- ZrCuGe (Pnma): r²SCAN lattice parameter along the a axis 6.563 Å, unit cell dimension b 3.992 Å, lattice parameter c 7.380 Å, density ρ 7.811 g/cc, average nearest-neighbor distance ⟨d$_{NN}$⟩ 2.542 Å, min. internuclear distance 2.409 Å
- zirconium indium nitride Zr$_{2}$InN (P6$_{3}$/mmc, No. 194), In-site Sn ($\mathrm{Sn_{In}}$), 1 in 8: r²SCAN lattice parameter along the a axis 3.290 Å
- SnGeSb$_{4}$Te$_{8}$, 2D sheet: r²SCAN lattice parameter along the a axis 4.307 Å, unit cell dimension b 7.473 Å, thickness between the outermost atoms 10.97 Å
- lanthanum nickel oxide La$_{2}$Ni$_{2}$O$_{5}$ (C2/c, No. 15), Ni-site Au ($\mathrm{Au_{Ni}}$) (6-fold site), 1 in 8: r²SCAN lattice parameter along the a axis 7.659 Å, unit cell dimension b 7.770 Å, lattice parameter c 7.872 Å, average of the 6 shortest interatomic distances from the doping site 2.535 Å, relative change in volume per atom 2.789 %